Simulation summary

Calculations on Pd₄₈BP₁₅ in Cm, No. 8 with PBEsol yield an E_form of -0.5 eV atom⁻¹.
With r²SCAN, we obtain for the V(O)⁰ defect in Na₂TiTeO₆ in R3, No. 146 a total magnetic moment change ΔM upon vacancy formation of 0.00 μB.